Computed values

GaAlPAs [Pmm2, no. 25], substitutional Se impurity at the P site (SeP), Se doping level: 25%; PBEsol; computed maximum gap around the Fermi energy: 0.720 eV; computed energy separation between the highest filled and lowest empty states: 0.000 eV
Cu3BiSe2O8Cl [Pmmn], neutral Cu vacancy (site 1 of 2), 30-atom cell; PBE+D3(BJ) (remark: doubtful: the moment doesn't fit the electron count, so bands are partly filled on this k-mesh); computed maximum gap around the Fermi energy: 1.908 eV; computed energy separation between the highest filled and lowest empty states: 0.000 eV